DFT results

## clean copper (111) surface, reaction Mo(cht)(CO)3 → Mo(cht)(CO)2* + CO* (Mo(cht)(CO)3 = tricarbonyl(cycloheptatriene)molybdenum), 0.88 nm² slab cell, gas phase at 10 Pa
transition-state theory on rev-vdW-DF2//r2SCAN+rVV10 results
remark: this method missed its lab check on sticking probabilities; a higher saddle may lie on the way; the adsorbed molecule has a nearly broken bond; the product can fall back, so it assumes a further step that takes 1 s
lg(r_net / s⁻¹) per site, competing pathways excluded, T = 150 °C: 1.6
lg(r_net / s⁻¹) per site, competing pathways excluded, T = 250 °C: -1.5
lg(r_net / s⁻¹) per site, competing pathways excluded, T = 350 °C: -3.5
lg(r_net / s⁻¹) per site, competing pathways excluded, T = 450 °C: -5.0

## bare Ru(0001), reaction [C4H7O]* + Ru(tmm)(CO)3 → [C4H7O]Ru(tmm)(CO)2* + CO (Ru(tmm)(CO)3 = tricarbonyl(trimethylenemethane)ruthenium) at a full inhibitor layer of butanal (bound by butanal → C4H7O* + ½ H2; 3.8 per nm²), 1.57 nm² cell, gas at 10 Pa
transition-state theory on rev-vdW-DF2//r2SCAN+rVV10 results
remark: not checked against measurements; from a constrained structure, not a true saddle; with estimated vibrations
lg(r_net / s⁻¹) per site, competing pathways excluded, T = 150 °C: -25.3
lg(r_net / s⁻¹) per site, competing pathways excluded, T = 250 °C: -20.7
lg(r_net / s⁻¹) per site, competing pathways excluded, T = 350 °C: -17.5

## TiN(100) (clean surface), reaction [C6H13S]* + MoO2Cl2 → Cl* + [C6H13S]MoO2Cl at a full inhibitor layer of hexanethiol (bound by HexSH → C6H13S* + ½ H2; 5.6 per nm²), 1.78 nm² slab cell, gas phase at 10 Pa
transition-state theory on rev-vdW-DF2//r2SCAN+rVV10 results
remark: not checked against measurements; from a constrained structure, not a true saddle; its electronic state is in doubt; other bonds change too; the top may be a constrained point on the way into the layer; with estimated vibrations
lg(r_net / s⁻¹) per site, competing pathways excluded, T = 250 °C: -20.0
lg(r_net / s⁻¹) per site, competing pathways excluded, T = 400 °C: -16.0
lg(r_net / s⁻¹) per site, competing pathways excluded, T = 550 °C: -13.4

## amorphous SiO2 with 4.1 OH per 100 Å² of surface, reaction [CH3O3S]* + Mo(CO)6 → [CH3O3S]Mo(CO)5* + CO at a full inhibitor layer of methanesulfonic acid (bound by MeSO3H + OH* → CH3SO3* + H2O; 3.4 per nm²), less one molecule per cell,, 1.45 nm² slab cell, gas phase at 10 Pa
transition-state theory on HSE06-D3(BJ)//r2SCAN+rVV10 results
remark: not checked against measurements; one patch of a glass that a learned potential made; the slab has a lower form; with estimated vibrations
lg(r_net / s⁻¹) per site, competing pathways excluded, T = 150 °C: -8.2
lg(r_net / s⁻¹) per site, competing pathways excluded, T = 250 °C: -6.5
lg(r_net / s⁻¹) per site, competing pathways excluded, T = 350 °C: -5.4

## amorphous Si3N4 surface with 4.3 NH2 nm⁻² and 4.3 NH nm⁻², reaction NH2* + HexSH → C6H13S* + NH3 (HexSH = hexanethiol), 1.16 nm² slab cell, gas phase at 10 Pa
transition-state theory on r2SCAN+rVV10 results
remark: this method missed its lab check on sticking probabilities; a higher saddle may lie on the way; its edge-sharing tetrahedra may be unusually reactive; one patch of a glass that a learned potential made; the slab has a lower form
lg(r_net / s⁻¹) per site, competing pathways excluded, T = 150 °C: -5.3
lg(r_net / s⁻¹) per site, competing pathways excluded, T = 250 °C: -4.7
lg(r_net / s⁻¹) per site, competing pathways excluded, T = 350 °C: -4.3
lg(r_net / s⁻¹) per site, competing pathways excluded, T = 450 °C: -4.0

## clean tungsten (110) surface, reaction Ta(NMe2)5 → Ta(NMe2)4* + NMe2* (Ta(NMe2)5 = pentakis(dimethylamido)tantalum) at a full inhibitor layer of bis(dimethylamino)dimethylsilane (bound by SiMe2(NMe2)2 → SiC4H12N* + C2H6N*; 1.3 per nm²), less one molecule per cell,, 1.48 nm² slab cell, gas phase at 10 Pa
transition-state theory on r2SCAN+rVV10 results
remark: not checked against measurements; with estimated vibrations
lg(r_net / s⁻¹) per site, competing pathways excluded, T = 150 °C: -0.8
lg(r_net / s⁻¹) per site, competing pathways excluded, T = 250 °C: -1.9
lg(r_net / s⁻¹) per site, competing pathways excluded, T = 350 °C: -2.6

## amorphous HfO2 with 6.7 OH per 100 Å² of surface, reaction [I]* + HfCl4 → Cl* + [I]HfCl3* at a full inhibitor layer of iodoethane (bound by EtI → C2H5* + I*; 1.7 per nm²), less one molecule per cell,, 1.19 nm² slab cell, gas phase at 10 Pa
transition-state theory on optB88-vdW//r2SCAN+rVV10 results
remark: not checked against measurements; in the adsorbed product the ligand only bridges to the surface; one patch of a glass that a learned potential made; the product can fall back, so it assumes a further step that takes 1 s; with estimated vibrations
lg(r_net / s⁻¹) per site, competing pathways excluded, T = 150 °C: -10.5
lg(r_net / s⁻¹) per site, competing pathways excluded, T = 250 °C: -6.3
lg(r_net / s⁻¹) per site, competing pathways excluded, T = 350 °C: -4.9

## Cu2O(100) with 5.6 bridging OH per 100 Å² (model for the native oxide on copper), reaction [C4H9S]* + MoCl5 → Cl* + [C4H9S]MoCl4 at a full inhibitor layer of butanethiol (bound by BuSH + OH* → C4H9S* + H2O; 5.6 per nm²), less one molecule per cell,, 1.43 nm² slab cell, gas phase at 10 Pa
transition-state theory on optB88-vdW//r2SCAN+rVV10 results
remark: not checked against measurements; from a constrained structure, not a true saddle; the products lie above the transition state; with estimated vibrations
lg(r_net / s⁻¹) per site, competing pathways excluded, T = 250 °C: -3.1
lg(r_net / s⁻¹) per site, competing pathways excluded, T = 400 °C: -2.6
lg(r_net / s⁻¹) per site, competing pathways excluded, T = 550 °C: -2.3